Computed values

| formula | symmetry | case | theory | result |
|---|---|---|---|---|
| orthorhombic Hg4Te3Se | Pmn21 | - | r2SCAN+rVV10 | volume 33 Å³/atom |
| hexagonal NaNbMo3Se6S2 | P63/mmc | - | HSE06 | calculated least direct gap 1.78 eV; calculated band gap with spin-orbit coupling 1.67 eV |
| CoCrCl6 | R3 | - | r2SCAN+U+rVV10 | barrier to sliding 0.90 meV/Å² |
| cubic intermetallic MnCoOsAl | F-43m | - | r2SCAN | largest atomic moment 3.10 μB; magnetisation 0.00 T; size of the spin polarisation at Fermi level 0.00 %; lead of parallel spins over the best other order -117 meV per magnetic atom |
| tetragonal MnNb2O3 (manganese niobium oxide) | P4/mmm | - | PBEsol | net moment 0.0 μB/atom |
| tetragonal Ba38O39 (barium oxide) | I4/m | - | r2SCAN | volume 21 Å³/atom |
| monoclinic Rb2Hf2O5 (rubidium hafnium oxide) | C2/m | (001) surface | r2SCAN | surface energy 0.4 J/m2 |
| protoenstatite (MgSiO3) | - | - | a search for surface states (r2SCAN) | calculated part of the gap that surface states fill 0.62 eV; calculated reach of filled surface states into the gap 0.57 eV |
| hexagonal ScCo3Al6Si2 (scandium cobalt aluminum silicide) | P6/mmm | - | r2SCAN | bulk modulus 128 GPa |
| monoclinic Rb2CoTe3O12 | C2/m | - | r2SCAN+U | energy of formation -1.3 eV/atom |
| cubic LiSiB | F-43m | - | HSE06 | calculated band gap 0.7 eV |
| cubic Lu2Y2C3 (lutetium yttrium carbide) | I213 | - | r2SCAN+rVV10 | shear modulus 37 GPa; Young's modulus 98 GPa |
| orthorhombic Zr3TaN2 (zirconium tantalum nitride) | Cmcm | (021) surface | r2SCAN | surface energy 2.4 J/m2 |
| orthorhombic TmNb3MoS8 (thulium niobium molybdenum sulfide) | Cmcm | - | r2SCAN | density 5.14 g/cm³; energy above competing phases -21 meV/atom |
| orthorhombic Al2VO5 (aluminum vanadium oxide) | Cmcm | - | HSE06 | calculated band gap 2.7 eV |
| trigonal intermetallic La6Rh5 | P-31m | - | LDA | energy of formation -0.6 eV/atom |
| wurtzite-kesterite Cu2ZnSiSe4 | - | - | r2SCAN | volume 21 Å³/atom |
| monoclinic Ti3TaNbC4N | Cm | - | r2SCAN | energy above competing phases 35 meV/atom; cohesive energy 7.43 eV/atom; states at Fermi level 0.29 per eV per atom |
| hexagonal Pr4Ru3Rh12Hg9B8 | P6mm | - | r2SCAN | density 11.03 g/cm³; energy above competing phases 60 meV/atom; states at Fermi level 0.44 per eV per atom |
| tetragonal Li3TlCd6In2Te4Se8 | P-4 | - | r2SCAN+rVV10 | calculated band gap 1.1 eV |
| orthorhombic CdZn2Sn3N6 (cadmium zinc tin nitride) | Pna21 | - | r2SCAN+rVV10 | net moment 0.0 μB/atom |
| monoclinic La3Th2Ti2N8 (lanthanum thorium titanium nitride) | C2/m | - | r2SCAN | energy of formation -1.7 eV/atom |
| rhombohedral AgCr2Se4 (silver chromium selenide) | R-3m | - | r2SCAN | energy of formation -0.6 eV/atom |
| Ta3C2 | R-3c | - | r2SCAN | volume 13 Å³/atom |
| monoclinic Li3Ga3SiTe4Se4 | P2 | (10-1) surface | r2SCAN+rVV10 | surface energy 0.5 J/m2 |
| Rb8Zn8Mo12O47(O2) | P1 | - | HSE06 | calculated band gap 4.8 eV |
| Mg9In2O12 | C2/m | - | r2SCAN | bulk modulus 160 GPa |
| orthorhombic Ti2ZnSb3 (titanium zinc antimonide) | Fmm2 | (131) surface | r2SCAN | adsorption energy of H by r2SCAN 0.13 eV; adsorption energy of CH3 by r2SCAN 0.69 eV; adsorption energy of H less that of CH3 by r2SCAN -0.57 eV |
| rhombohedral BaSr3Te2Se2 | R-3m | (01-18) surface | r2SCAN | ionization energy 4.5 eV |
| triclinic CrWO6 (chromium tungsten oxide) | P-1 | (10-2) surface, no spin | r2SCAN+U+rVV10 | surface energy 0.3 J/m2 |
| orthorhombic Cd6Zn(SH)S6Cl | Pmn21 | - | DD-RSH-CAM with spin-orbit coupling | calculated excess of the least direct gap over the band gap by DD-RSH-CAM 0.00 eV |
| hexagonal Ag3Mg2AsO6 | P63/mcm | elements: metals | r2SCAN | energy of the cheapest swap of two unlike atoms 2.62 eV |